loss of one H atom from adsorbed CH₃CH to the Ir(100) surface, leaving CH₂CH* and H*
functional: rev-vdW-DF2
remark: this method missed its lab check
activation barrier from the adsorbed reactant: 0.57 eV

dissociation of adsorbed (CH₃)₂NNH₂ into CH₃N(CH₂)NH₂* and H* on Ru(0001) bearing 1.3 2,4-dimethylpentadienyl per nm², 1.59 nm² cell, dmpd: 2,4-dimethylpentadienyl
functional: optB88-vdW//rev-vdW-DF2
remark: the same calculation in rev-vdW-DF2 missed its lab check on clean surfaces' barriers
activation barrier from the adsorbed reactant: 0.77 eV

reaction Ru(acac)3* → Ru(acac)2* + acac* on Al-terminated RuAl(100) precovered with 11.2 H per nm², 1.61 nm² cell, acac: acetylacetonate
functional: rev-vdW-DF2
remark: this method missed its lab check on clean surfaces' barriers
activation barrier from the adsorbed reactant: 0.69 eV

reaction cyclo[CH2CH2CH2CHCH2CH2CHCH]* → cod* + H* on Al/Cu-terminated θ-CuAl2(101), cod: 1,5-cyclooctadiene
functional: optB88-vdW//rev-vdW-DF2
remark: the same calculation in rev-vdW-DF2 missed its lab check; the barrier may be too low, as DFT didn't follow the whole path
activation barrier from the adsorbed reactant: 1.38 eV